{"compound": "Pb4Se2STe", "space_group": "Cm", "method": "HSE06", "highest zone-centre vibration of the computed cell [cm⁻¹]": 169.9, "energy of mixing from Pb4S3Te and Pb4Se3Te in the C2/m structure [meV/atom]": 0.702}
{"compound": "AlLu3C2F4", "space_group": "Cm", "method": "LC-ωPBE", "theoretical smallest direct gap [eV]": 7.229}
{"compound": "InBaN", "space_group": "P4/nmm", "method": "r2SCAN+rVV10", "volume [Å³ per atom]": 23.5}
{"compound": "Ir2BaAs2", "space_group": "I4/mmm", "method": "PBEsol+SOC", "theoretical band gap [eV]": 0.00}